Computed values

When the neutral point defect V_Zn (site 1 of 2) in GeSb₄Zn₃ (I-42m, #121) (pure-element reservoirs, 32-atom supercell) is calculated with r2SCAN+SOC (remark: doubtful: it includes the strain energy of another functional's geometry), the energy of formation is 1.6 eV.

We ran vdW-DF2 on a neutral V vacancy (site 1 of 2) in V2CGe (R3m) (28-atom cell, from the pure elements) (remark: doubtful: it includes the strain energy of another functional's geometry) and found that its energy of formation is 1.4 eV.

When the neutral point defect V_Fe (site 1 of 4) in Co₅Fe₁₁ (P4/mmm, #123) (iron-rich, 32 atoms/cell) is calculated with r²SCAN, the energy of formation is 2.0 eV.

We ran PBEsol on the neutral point defect V_Al in AlLaO₈Ta₂ (Cm, #8) (pure-element reservoirs, 48-atom supercell) and found that its energy of formation is 9.2 eV.

We ran HSE06 on the neutral point defect V_Sn (site 1 of 2) in PbSn₄Te₅ (C2/m, #12) (pure-element reservoirs, 30-atom supercell) (remark: doubtful: it includes the strain energy of another functional's geometry) and found that its energy of formation is 0.9 eV.

When the neutral point defect V_Ge (site 2 of 3) in Ge₃Si₈Sn₃ (R3m, #160) (pure-element reservoirs, 42-atom supercell) is calculated with r²SCAN (remark: doubtful: a label or description may not fit the structure that was computed), the energy of formation is 1.8 eV.

We ran PBEsol on the neutral point defect V_In in In₃Ir₂Sc₃ (P-62m, #189) (pure-element reservoirs, 24-atom supercell) and found that its energy of formation is 1.9 eV.

We ran LAK on the neutral point defect Ge_Si (site 1 of 4) in Ge₃Si₄Sn₅ (P3m1, #156) (pure-element reservoirs, 36-atom supercell) (remark: doubtful: it includes the strain energy of another functional's geometry) and found that its energy of formation is -0.1 eV.

When the neutral point defect Ptᵢ in ordered PtSe₁.₆Te₀.₄ (P-3m1, #164) (pure-element reservoirs, 45-atom supercell) is calculated with r2SCAN+D3(BJ), the energy of formation is 1.3 eV.

We ran r²SCAN on the neutral point defect Heᵢ in Bi₂CaO₆ (P-31m, #162) (pure-element reservoirs, 27-atom supercell) and found that its energy of formation is 0.7 eV.

We ran LDA on a neutral Sr vacancy in SrCaPI (R3m) (28-atom cell, from the pure elements) (remark: doubtful: it includes the strain energy of another functional's geometry) and found that its energy of formation is 5.2 eV.

We ran HSE06 on the neutral point defect Teᵢ in Cd₄SSe₂Te (Amm2, #38) (pure-element reservoirs, 32-atom supercell) and found that its energy of formation is 1.8 eV.

We ran HSE06 on the neutral point defect Hᵢ in N₄NbTa₂Zr (P-6m2, #187) (pure-element reservoirs, 32-atom supercell) (remark: doubtful: it includes the strain energy of another functional's geometry) and found that its energy of formation is 0.6 eV.

When the neutral point defect V_Mg in AlIrMgRh (F-43m, #216) (pure-element reservoirs, 32-atom supercell) is calculated with HSE06 (remark: doubtful: it includes the strain energy of another functional's geometry), the energy of formation is 3.4 eV.

When the neutral point defect Pd_Al in AlBaPdZn (R3m, #160) (pure-element reservoirs, 32-atom supercell) is calculated with r2SCAN+SOC, the energy of formation is 0.0 eV.

When the neutral point defect Cuᵢ in AlAsGaSb (P-4m2, #115) (pure-element reservoirs, 32-atom supercell) is calculated with r²SCAN, the energy of formation is 1.8 eV.

When the neutral point defect V_Al (next to 2 As and 2 Sb) in Al₃As₃InSb (Amm2, #38) (pure-element reservoirs, 32-atom supercell) is calculated with LDA (remark: doubtful: it includes the strain energy of another functional's geometry), the energy of formation is 3.3 eV.

We ran rVV10 on the neutral point defect V_Se (next to 2 Ta and 1 W) in Se₄TaW (Pmma, #51) (pure-element reservoirs, 24-atom supercell) and found that its energy of formation is 2.6 eV.

We ran PET-OMat-S (machine-learned potential) on a neutral Mo vacancy (14-fold site) in Mo4Fe3 (Cmmm) (42-atom cell, Fe-rich) and found that its energy of formation is 2.0 eV.

We ran LAK on the neutral point defect V_As (site 5 of 5) in Al₃As₅Ga₃P (Pm, #6) (pure-element reservoirs, 24-atom supercell) (remark: doubtful: it includes the strain energy of another functional's geometry) and found that its energy of formation is 3.6 eV.

When a neutral Si-on-Ge antisite in SrRhGe2Si (I4mm) (25-atom cell, from the pure elements) is calculated with HSE06 (remark: doubtful: it includes the strain energy of another functional's geometry), the energy of formation is 0.0 eV.

We ran PET-OMAD-S (machine-learned potential) on the neutral point defect Sb_P (site 2 of 3) in As₃In₇P₃Sb (Imm2, #44) (pure-element reservoirs, 28-atom supercell) and found that its energy of formation is 0.4 eV.

We ran r2SCAN+D3(BJ) on a neutral In vacancy (site 5 of 6) in In2PSb (P3m1) (36-atom cell, from the pure elements) (remark: doubtful: it includes the strain energy of another functional's geometry) and found that its energy of formation is 2.0 eV.

When the neutral point defect V_Mo (site 3 of 3) in Mo₇Nb (R-3m, #166) (molybdenum-rich, 32 atoms/cell) is calculated with r²SCAN, the energy of formation is 3.7 eV.

We ran HSE06 on the neutral point defect V_Sb (next to 10 Zr) in MnSb₅Zr₁₀ (C2, #5) (pure-element reservoirs, 32-atom supercell) (remark: doubtful: it includes the strain energy of another functional's geometry) and found that its energy of formation is 4.7 eV.

We ran r2SCAN+D4 on a neutral Fr vacancy (next to 1 Au and 5 Cl) in Fr4AuCl3 (Cmmm) (32-atom cell, from the pure elements) and found that its energy of formation is 4.4 eV.

We ran r2SCAN+D3(BJ) on the neutral point defect Y_Ba in AgBaSSe₂Y (Cmcm, #63) (pure-element reservoirs, 36-atom supercell) (remark: doubtful: it includes the strain energy of another functional's geometry) and found that its energy of formation is 2.5 eV.

When the neutral point defect Se_Te (site 2 of 3) in Cd₆S₂SeTe₃ (P3m1, #156) (pure-element reservoirs, 36-atom supercell) is calculated with LDA, the energy of formation is -0.4 eV.

When the neutral point defect V_Ru in O₅Ru₂ (C2/m, #12) (oxygen-rich, 28 atoms/cell) is calculated with r2SCAN+D3(BJ)-ATM, the energy of formation is 1.8 eV.

We ran PET-OMat-S (machine-learned potential) on the neutral point defect Cᵢ in Hf₄N₃Si (P6₃/mmc, #194) (pure-element reservoirs, 48-atom supercell) and found that its energy of formation is 0.5 eV.

When a neutral Pt-on-Rh antisite in Rh2Pt3 (I4/mmm) (45-atom cell, Rh-rich) is calculated with r2SCAN+SOC, the energy of formation is 0.1 eV.

We ran SevenNet-l3i5 (machine-learned potential) on the neutral point defect V_Fe (site 4 of 4) in Fe₇Ni (R-3m, #166) (iron-rich, 32 atoms/cell) and found that its energy of formation is 1.2 eV.